DFT results

Compound & Symmetry & System & Functional & Result \\
\hline
Ba$_{3}$Ga$_{3}$Si$_{2}$SbO$_{14}$ & P321, #150 & - & r²SCAN & ΔH$_{f}$ -2.73 eV/atom \\
rock-salt InN & Fm-3m & -2.4% biaxial strain in the (001) plane, other dimensions held & SevenNet-l3i5 (machine-learned potential) & lowest zone-center optical phonon frequency (negative if imaginary) 238.6 1/cm \\